Calculated properties

r2SCAN gives KAgSO4 (P6_3) a hole mass (in the ab plane) of 2.0 m_e. r2SCAN gives β-YF3-type samarium trifluoride a hole mass (along b) of 7.4 m_e, a hole mass (along c) of 9.2 m_e and a hole mass (along a) of 23 m_e. r2SCAN gives TlLuBeS3 (Cmcm) a hole mass (along c) of 0.57 m_e, a hole mass (along b) of 0.57 m_e and a hole mass (along a) of 0.95 m_e. r2SCAN predicts that BiGaIr2S6 (P2_1/m) has a hole mass (at 19° from the normal to the bc plane) of 0.53 m_e, a hole mass (along b) of 1.3 m_e and a hole mass (at 19° from c) of 1.6 m_e. r2SCAN+rVV10 predicts that In3Te3I (Pnma) has a hole mass (along b) of 1.9 m_e, a hole mass (along a) of 2.2 m_e and a hole mass (along c) of 4.5 m_e. r2SCAN predicts that NaCd2GaF8 (Cmmm) has a hole mass (along c) of 1.8 m_e. r2SCAN+rVV10 predicts that C12H14MoO3Si (P-1) has a hole mass (at 9° from the normal to the ac plane) of 24 m_e. r2SCAN+U predicts that fayalite (iron(II) orthosilicate) has a hole mass (along c) of 23 m_e and a hole mass (along b) of 33 m_e. r2SCAN+rVV10 gives C7H8S3 (P212121) a hole mass (along a) of 4.8 m_e, a hole mass (along c) of 7.0 m_e and a hole mass (along b) of 12 m_e. r2SCAN+rVV10 gives KAsP2S6 (P21) a hole mass (along a) of 1.8 m_e, a hole mass (along b) of 2.7 m_e and a hole mass (normal to the ab plane) of 8.4 m_e. r2SCAN predicts that Sr3AtO7 (Cm) has a hole mass (at 12° from the normal to the bc plane) of 3.6 m_e, a hole mass (along b) of 4.5 m_e and a hole mass (at 12° from c) of 9.5 m_e. r2SCAN predicts that cesium dihydrogen phosphite (CsH2PO3) (P2_1/c) has a hole mass (along b) of 31 m_e and a hole mass (at 21° from [101]) of 36 m_e.